When La3Ni (Cmcm) is calculated with r2SCAN, the La 5d electron count per atom (filled states) is 2.3, the occupied La 5d band centre relative to E_F is -1.27 eV, the La 4f electron count per atom (filled states) is 0.1, the occupied La 4f band centre relative to E_F is -1.11 eV, the Ni 3d electron count per atom (filled states) is 8.8 and the occupied Ni 3d band centre relative to E_F is -2.04 eV.
When CrUP (P21/m, No. 11) is calculated with r2SCAN, the U 6d electron count per atom (filled states) is 2.7, the occupied U 6d band centre relative to E_F is -3.35 eV, the U 5f electron count per atom (filled states) is 3.2, the occupied U 5f band centre relative to E_F is -0.93 eV, the Cr 3d electron count per atom (filled states) is 5.1 and the occupied Cr 3d band centre relative to E_F is -2.41 eV.
We ran r²SCAN+rVV10 on gallium antimonide (R-3m, No. 166) and found that its Sb 5p electron count per atom (filled states) is 3.3 and its occupied Sb 5p band centre relative to the VBM is -3.16 eV.
We ran r2SCAN on SrB3F12 (P63/m, No. 176) and found that its B 2p electron count per atom (filled states) is 0.8, its occupied B 2p band centre relative to E_F is -4.28 eV, its F 2p electron count per atom (filled states) is 5.5 and its occupied F 2p band centre relative to E_F is -2.04 eV.